(2×1)-reconstructed Si(100) surface with one Si–NH2 and one Si–H per dimer, all Si–NH2 on the same side of the row, surface N atom (bonded to 2 H and Si, and to Mo of the adsorbate; 0.1 Å below the adsorbate-free surface's top heavy atom; N-Si 1.77 Å, N-adsorbate Mo 2.59 Å) beside intact adsorbed MoO2Cl2, coverage 0.85 per nm² by HSE06 ΔSCF on r²SCAN+rVV10 geometries (remark: its lab check passed, but had no case like this; at best metastable, as a reacted form is lower) → N 1s BE (vs. E_vac of the adsorbate-free surface, one-point calibration to experiment) 402.59 eV
NH2/NH-terminated a-Si3N4 (4.3 NH2 nm⁻², 4.3 NH nm⁻²), surface N atom (bonded to 2 H and Si, and to Mo of the adsorbate; donating 2 H bonds to N; 0.7 Å below the adsorbate-free surface's top heavy atom) beside intact adsorbed Mo(NMe2)4, coverage 0.86 per nm² by PBEsol ΔSCF on r²SCAN+rVV10 geometries (remark: its lab check passed, but had no case like this; one small patch, and a learned potential made the glass; the surface is metastable, as it has a lower form; partly dissociated, with a bond stretched by over 18%; a bond of the surface opens) → N 1s BE (vs. E_vac of the adsorbate-free surface, one-point calibration to experiment) 402.61 eV, binding energy offset of the nitrogen 1s photoemission peak from the substrate's own peak 1.44 eV